First-principles data

| Crystal | Symmetry | Method | Volume [Å^3/atom] |
|---|---|---|---|
| RuPtP | F-43m | r²SCAN+SOC | 14 |
| CsK<sub>2</sub>Au<sub>2</sub> | Cmc2<sub>1</sub>, orthorhombic | DFT-r2SCAN | 40 |
| BaBi<sub>2</sub>O<sub>6</sub> | P-31m, trigonal | r²SCAN+D4 | 17 |
| Zn<sub>2</sub>SeS | R3m, rhombohedral | Stillinger-Weber (force field) | 21 |